DFT results

Crystal	System	Method	Remark	Result
GaN in the flat-layer P6_3/mmc-type hexagonal structure (planarity imposed), 8.33% of cation sites occupied by B	film constrained in plane to the (0001) net of the wurtzite phase, equibiaxial strain -2%, alloy modeled by one Ga₄₄B₄N₄₈ SQS	DFT-LDA	not checked against measurements	unit-cell edge length a 3.039 Å; lattice parameter c 5.651 Å
CH₃N(CH₃)CH₂C(CH₂)O(ads) → CH₃N(CH₃)CHC(CH₂)O(ads) + H(ads) on the Cu(111) surface	-	optB88-vdW//rev-vdW-DF2	not checked against measurements	reaction energy E_rxn, non-interacting separate adsorbates 0.45 eV
gas-phase reaction SiCl3(OMe) → SiCl3 + OMe	-	PBE0-D3(BJ)	-	d(Si-O) to the leaving ligand in the reactant 1.607 Å; Σ(Wiberg-Mayer bond orders) to the leaving ligand 0.80; relaxed force constant (1/compliance constant) of the scissile bond 524 N/m; net charge on the dissociating ligand in the undissociated reactant from Bader analysis -0.80 e; electronic bond dissociation energy without fragment relaxation 480 kJ/mol
the gas-phase dissociative electron attachment e⁻ + Et2S → CH3CHSCH2CH3⁻ + H	parent molecule: diethyl sulfide	r²SCAN-D4//ωB97X-D3(BJ)	not checked against measurements	reaction threshold energy from thermochemistry at 0 K 3.31 eV